| Crystal | Symmetry | Case | Functional | Remark | Result |
|---|---|---|---|---|---|
| V2AlC | P6_3/mmc, #194 | Sn_i migration | PBEsol on r2SCAN geometries | not checked against measurements | activation energy for migration within the (001) plane 1.35 eV; upper bound on the 3D migration barrier 8.00 eV; transition-state solution energy of Sn, highest saddle, vs. elemental bulk Sn 5.41 eV |
| hydroxylated bixbyite In2O3(111) surface with a bridging OH density of 3.4 nm⁻² | - | reaction O-H* + GaMe3 → O-GaMe2* + CH4 (first ligand exchange), 1.78 nm² supercell | r2SCAN+rVV10 | - | change in activation energy on including ZPE, with the adsorbed state as the initial state -0.12 eV; ZPE correction to the apparent activation barrier, measured from the separated reactants -0.11 eV; ΔZPE_ads before reaction 0.01 eV; ΔE_ZPE of the overall reaction, from separated reactants to separated products -0.04 eV |
| CoAl | Pm-3m, #221 | under [221] uniaxial tensile stress | RPBE | not checked against measurements; in r2SCAN an instability sets in before the peak | critical engineering strain εc at peak tensile stress 22.5 % |
| reaction of HCl with In(OH)2(H2O)–AsH2 (model compound for InAs) that cleaves the In–As linkage in aqueous solution | - | 3 more waters included explicitly, 1 mol dm⁻³ etchant with its components already associated, metal first takes up the new ligand | r2SCAN-D4/SMD//B3LYP-D4 | this method missed its lab check; includes the metal's uptake of water; the metal may hold too few waters | G(TS1) − G(separated reactants) for In-Cl formation and In-O cleavage at 25 °C -38.6 kJ/mol; ΔGPC relative to isolated reactants (T = 25 °C) -22.7 kJ/mol |
| Co(iPr-dad)2 adsorbed on Co/Si-terminated CoSi(100) precovered with 0.6 iPr-dad per nm² | - | 1.56 nm² cell, iPr-dad: 1,4-diisopropyl-1,4-diazabutadiene | rev-vdW-DF2 | - | minimum adsorbate–surface C–Co distance 2.20 Å; longest intra-adsorbate C-C bond length 1.53 Å; longest Co-N bond length in the adsorbate 1.90 Å; longest C-N bond length in the adsorbate 1.48 Å |
| anatase TiO2 (I41/amd) doped with W on 3.12% of the Ti sites (9.1×10²⁰ cm⁻³) | - | periodic charge-neutral doping, pristine r2SCAN lattice constants, SOC not included | r2SCAN meta-GGA | the same calculation in HSE06 missed its lab check | calculated doping-induced change in the separation of the host-like conduction and valence band edges 0.071 eV |
| m-ZrO2 | - | Zr self-interstitial (Zr_i), total magnetic moment 0 μB for q = +2 and 1 μB for q = +1 | HISS | - | mass-weighted displacement ΔQ between charge states +2 and +1 1.83 amu^½ Å; ΔR_max between charge states +2 and +1 0.12 Å |
| zinc-blende SiGe | F-43m | Ni on Si's site, an ordered alloy, charge -2, spin 1, about C3v symmetry, nucleus: Ni with 4 Ge at 2.33 Å, part of the defect and with the most spin | HSE06 hybrid DFT | - | site spin magnetisation (Voronoi-cell integration) 1.302 electrons; l = 0 projected spin population in the atom's PAW sphere 0.006 electrons; p-orbital spin population in the atom's PAW sphere 0.043 electrons; d-orbital spin population in the atom's PAW sphere 1.111 electrons |
| free sheet of graphene | - | one impact of a neutral 50 eV Ar atom, normally incident on a substrate at 0 K, aimed 0.1 Å off the center of the widest hollow among the outermost atoms, along a line 1.32 and 1.36 Å from two top-layer carbon atoms, depths from the outermost substrate atom, negative on the vacuum side | r2SCAN molecular dynamics | one trajectory, not a mean | projectile–nearest-atom separation at 0.8 fs 3.43 Å; projectile–nearest-atom separation at 5 fs 2.85 Å; projectile–nearest-atom separation at 9.3 fs 2.30 Å; projectile–nearest-atom separation at 13.8 fs 1.87 Å; projectile–nearest-atom separation at 16 fs 1.76 Å; projectile–nearest-atom separation at 21.4 fs 1.73 Å |
| cubic Y2O3 | Ia-3 | vacancy of Y, on the Y site with 6 O neighbours at a mean 2.28 Å, net spin 2 μB at charge +1 and 1 μB at charge 0 | r2SCAN meta-GGA | from an extrapolated curve; such values missed their lab check | reorganisation energy λ for q = +1, starting at the q = 0 equilibrium geometry 0.52 eV; S (q = +1, from the q = 0 geometry) 9.9 |
| gaseous IrOF3 | - | name: trifluorooxoiridium | binary-encounter-Bethe (BEB) theory on G0W0 levels//ωB97X-D3(BJ) | not checked against measurements | total cross section for ionization by electron impact at 100 eV 9.83 Å²; total cross section for ionization by electron impact at 200 eV 8.89 Å²; total cross section for ionization by electron impact at 500 eV 5.82 Å²; total cross section for ionization by electron impact at 1000 eV 3.69 Å² |
| rutile (TiO2) | - | Mn substitutional on Ti (Mn_Ti), total magnetic moment 3 μB for q = 0 and 4 μB for q = -1 | DD-r2SCAN | depends on the cell's size | mass-weighted displacement ΔQ between charge states 0 and -1 3.08 amu^½ Å; ΔR_max between charge states 0 and -1 0.16 Å |
| an extra Ni atom in amorphous SiBCN with 8% H | - | charge 0, mean over cells | r2SCAN meta-GGA | the glass is a bond-switching model | Bader charge of Ni at the transition state of migration 0.25 e; net spin moment at the transition state of migration 0.0 Bohr magnetons; dNN(Ni) at the migration transition state 1.79 Å; elastic strain energy of the glass network at the migration transition state -0.03 eV |
| NbSi2 | P6222 | dissolved Ag, rich limits set by the pure elements or spontaneous vacancies, ignoring other compounds | PBEsol on r2SCAN geometries | the same calculation in r2SCAN missed its lab check; this route is in doubt | equilibrium activation energy for diffusion by the Nb vacancy mechanism, relative to its most stable site (Nb-rich limit) 10.92 eV; equilibrium activation energy for diffusion by the Nb vacancy mechanism, relative to its most stable site (Si-rich limit) 6.54 eV |
| first transition state in the aqueous cleavage of the Hf-O bond of Hf(OH)3-OZr(OH)3 (a cluster model of doped or mixed HfO2) by F⁻ | - | 3 further explicit waters, etchant at 1 mol/L, a path on which the metal first binds the new group; at this point: Hf-F forms | ωB97M-V/SMD//B3LYP-D4 | - | Wiberg bond index of the Hf–O bond to the leaving group 0.46 |
| amorphous In-Zn-O with In:Zn = 1:3 | - | interstitial H (charge 0; as H on metal; nearest metals Zn at 1.9 Å, Zn at 2.2 Å, Zn at 2.7 Å, Zn at 2.7 Å and Zn at 2.9 Å) | HSE06 hybrid DFT | not checked against measurements; a learned potential made the glass | ½[ε(q+1/q) − ε(q/q−1)], positive if this form is never stable, counting only the hydride at -1 2.03 eV |